Simulation summary

Task: estimate the r2SCAN on r2SCAN+rVV10 geometries result for the reaction Si-O + NH3 → Si-NH2 + H-O of one molecule with one Si-O bond in fluorinated silicate glass (SiOF) containing 7 at.% F (Si36F8O68 cell) (a single typical 1.62 Å bond between the attacked Si (bound to 4 O) and the leaving O (bound to 2 Si, bond angle 142°)) (remark: barely checked against measurements; the glass is a bond-switching model; other bonds change too; probably about 0.2 eV too low, to judge by coupled cluster on molecules; includes the molecule's move from another atom, where it may react more easily).
Answer: E_TS − E(lowest state of the molecule beside the bond) 1.81 eV

Q: What does scalar-relativistic r2SCAN give for a single gas-phase pair of neutral N and Ga atoms (μ < 0 if Ga is δ−, lowest-energy electronic solution found)?
A: The dipole moment function μ(R) at R = 1.5 Å is 2.08 D and the dipole moment function μ(R) at R = 1.6 Å is 2.25 D.